Calculated properties

formula & symmetry & functional & result \\
\hline
orthorhombic MnFe2O4 & Imma & DFT-HSE06 & formation energy ΔEcp relative to the most competing phases 34 meV/atom \\
orthorhombic MnNi & Pnma & DFT-r2SCAN & formation energy ΔEcp relative to the most competing phases 88 meV/atom; D(EF) 0.41 per eV per atom \\